{"compound": "Fe5Pb", "space_group": "#123", "method": "r²SCAN", "cell volume per atom [Å3/atom]": 14.3}
{"compound": "CdZn5S6", "space_group": "#146", "system": "+4.5% strain applied along the [11-20] axis", "method": "PET-OMat-S+D3(BJ) (machine-learned potential)", "total energy per atom referenced to zero strain [meV/atom]": 10.23, "uniaxial stress σ (positive in tension) [GPa]": 3.597}
{"compound": "SrCaCr2O8", "space_group": "I-4m2", "method": "SCAN+rVV10", "computed band gap [eV]": 2.53}
{"compound": "ZrCrSi4C6", "space_group": "Pmm2", "method": "MACE-MPA-0 (machine-learned potential)", "bulk modulus [GPa]": 191}